bare (111)-oriented platinum surface, surface Pt atom (bonded to 9 Pt, and to C of the adsorbate; 0.2 Å above the adsorbate-free surface's top heavy atom; one of 2 alike) beside the adsorbed product of the step ZnEt* → Zn* + Et* (earlier: ZnEt2 dissociates at its bond to Et), 0.94 nm⁻² coverage by r2SCAN+rVV10 (remark: the program warned about the relaxation's electronic state; the product may have lower forms) → min. Pt-Pt bond distance 2.76 angstrom, longest Pt-Pt bond distance 2.94 angstrom, distance from surface Pt to the bonded C atom of the adsorbate 2.07 angstrom